DFT results

PBEsol predicts that Bi₂UY in P4/mmm, no. 123 has a bulk modulus of 64 GPa.
PBEsol predicts that Ag₂PdPtFe₆ in P4mm, no. 99 has a net moment of 1.70 μB per atom.
HSE06 gives GaZnCu₂Te₄ in I4̄, no. 82 (ε_[100] = -1%, uniaxial) a computed band gap of 0.00 eV.
PBEsol gives Cu₃Ag₄ in I4/mmm, no. 139 an energy of formation of 0.07 eV per atom.
HSE06 gives PdPt₄MgSb in P4/mmm, no. 123 (+1.5% biaxial strain parallel to (001)) a density of states within about 0.2 eV of the Fermi level of 0.274 states/eV per atom.
r2SCAN-L predicts that Ta4WMo3 in Fmmm has a computed band gap of 0.00 eV.
rev-vdW-DF2 gives SnF4 in I-43m (remark: doubtful: two programs disagree under rev-vdW-DF2) a computed smallest direct gap of 2.324 eV.
r2SCAN gives MnTiF6 in P-1 a net moment of 0.00 μB per atom.